DFT results

formula & space group & case & method & remark & result & measured \\
\hline
ordered Hg$_{0.5}$Cd$_{0.5}$Te & P$\bar{4}$m2 & - & r2SCANh & - & average volume per atom 35.1 A^3/atom & - \\
Gd2In3Sn3 & Pmmm & - & r2SCAN+rVV10 & - & bulk modulus B 64 GPa & - \\
Y4HfN5 & Immm & - & LDA & - & average volume per atom 13.3 A^3/atom & - \\
Sr$_6$YRh(BO$_3$)$_6$ & R$\bar{3}$ & - & a search for hops corrected in HSE06 (with a learned potential, which alone relaxed some or all structures) & - & HSE06 migration barrier of interstitial Cu along the lowest-energy path 0.648 eV & - \\
MgHfIr$_2$(210) surface & Fm$\bar{3}$m & - & r²SCAN & - & surface energy γ 2.57 J/m2 & - \\
ZnReB$_4$C$_{16}$N$_{16}$ & P$\bar{3}$m1 & - & r2SCAN+rVV10 & - & mass per unit volume 2.14 g/cm³; energy relative to the most stable decomposition products 561 meV per atom; cohesive energy E$_c$ 5.95 eV/atom & - \\
FeCoP(210) surface & Pnma & - & r²SCAN & on (210), next to Co, Fe and P & adsorption energy ΔE$_{ads}$ of N$_2$ dissociated into neighboring fragments, calculated with r2SCAN 0.73 eV & - \\
SmCoGa2 & Cmmm & - & r²SCAN & 4f moments left out & net spin moment 0.00 Bohr magnetons per atom & - \\
Hf$_2$Pb & P6$_3$/mmc & - & r²SCAN & - & elongation of the Wulff shape 1.2; flatness of the Wulff construction 1; surface area fraction of the dominant form on the equilibrium crystal shape 45 %; weighted surface energy of the Wulff shape 1.256 J/m2; energy of formation of a 5 nm nanocrystal 0.170 eV/atom; equilibrium crystal shape (ECS) sphericity Ψ 0.95 & - \\
Ag$_2$CdIn$_2$S$_5$(105) surface & I$\bar{4}$2d & - & r²SCAN & - & surface energy γ 0.50 J/m2 & - \\
Ag$_3$Sn$_4$Se$_8$ & C2/m & - & r2SCAN+rVV10 & - & net spin moment 0.00 Bohr magnetons per atom & - \\
strontium metaniobate (SrNb$_2$O$_6$) & Pbam & - & r²SCAN & - & mass per unit volume 5.10 g/cm³; energy relative to the most stable decomposition products 22 meV per atom; cohesive energy E$_c$ 6.63 eV/atom & SrNb2O6 (monoclinic, P21/c): density 5.11 g/cm³ (298 K) \\
SmPt4Al6(30-31) surface & P-6m2, #187 & - & r²SCAN & - & surface energy γ 1.54 J/m2 & - \\
CdAlAsTe & R3m & - & r2SCAN+rVV10 & - & mass per unit volume 5.09 g/cm³; energy relative to the most stable decomposition products 114 meV per atom; cohesive energy E$_c$ 3.11 eV/atom & - \\
La2Pt3Si & Pmm2 & (102) surface & r²SCAN & - & surface energy γ 1.04 J/m2 & - \\
double perovskite La$_2$ZnPtO$_6$ & - & - & r²SCAN & - & mass per unit volume 8.34 g/cm³; energy relative to the most stable decomposition products -35 meV per atom; cohesive energy E$_c$ 5.66 eV/atom & - \\
K$_2$SrCdSb$_2$ & Pmc2$_1$ & - & r2SCAN+rVV10 & - & mass per unit volume 4.36 g/cm³; energy relative to the most stable decomposition products -18 meV per atom; cohesive energy E$_c$ 2.57 eV/atom & - \\
RbYMnWO6 & P21 & - & r2SCAN+U & - & net spin moment 0.00 Bohr magnetons per atom & - \\
monoclinic sodium yttrium chloride & P2$_1$/c & - & r2SCAN+rVV10 & - & ΔE$_f$ -2.37 eV/atom & - \\
Ag$_2$CdSnS$_4$ & Pm & start: HSE06 & G0W0@HSE06 & - & minimum direct G0W0 band gap (HSE06 starting point) 0.76 eV; difference between the lowest direct and fundamental band gaps (E$_{dir}$ − E$_g$) from G₀W₀ on top of HSE06 0.00 eV & - \\
In$_2$GeS & I$\bar{4}$2d & - & r²SCAN & - & electronic part of the relative permittivity at the r²SCAN level 11.93 & - \\
SrAgSn$_3$ & I4mm & - & r2SCAN+rVV10 & - & shear modulus of elasticity 11 GPa; Young's modulus E 30 GPa & - \\
niobium monosulfide (NbS) & P$\bar{6}$m2 & (21$\bar{3}$1) face & r2SCAN+rVV10 & - & surface energy γ 1.39 J/m2 & - \\
Sc$_3$RhO$_6$ & R$\bar{3}$ & - & r2SCAN+rVV10, without spin-orbit coupling, averaged at 300 K, over all directions & - & average effective mass of holes 3.58 m_0 & - \\
Zn$_3$BeTe$_4$ & P$\bar{4}$3m & - & r²SCAN & - & formation energy E$_f$ of the most favorable swap defect between two different elements -0.03 eV & - \\
La16MgNi7Ir8O48 & P-1 & - & r2SCAN+U & - & bulk modulus B 170 GPa & - \\
Ag2GeO3 & P212121 & gap: HSE06, wavelength: 589, thickness: 500 & an independent-particle absorption spectrum (r2SCAN, shifted to HSE06's gap) & - & calculated absorption onset relative to the band gap 0.04 eV; index of refraction at 589 nm 2.27; Δn(589 nm) 0.032 & - \\
BaCu$_2$GeS$_4$ & P3$_1$21 & - & HSEsol & - & net spin moment 0.00 Bohr magnetons per atom & - \\
La$_3$O$_3$(PO$_4$) & C2/m & - & r²SCAN & - & elongation of the Wulff shape 1.15; flatness of the Wulff construction 1.02; surface area fraction of the dominant form on the equilibrium crystal shape 49 %; weighted surface energy of the Wulff shape 0.77 J/m2; energy of formation of a 5 nm nanocrystal -3.396 eV/atom; equilibrium crystal shape (ECS) sphericity Ψ 0.891 & - \\
scandium(III) telluride (Sc$_2$Te$_3$) & Fddd & no spin & r²SCAN & - & ΔE$_f$ -1.44 eV/atom & - \\
Y$_3$MgIn & Cmcm & - & r²SCAN & - & surface energy γ of the lowest-energy face in its most stable termination 0.94 J/m2 & - \\
Heusler Pd$_2$ZrIn(211) surface & - & - & r²SCAN & - & surface energy γ 1.62 J/m2 & - \\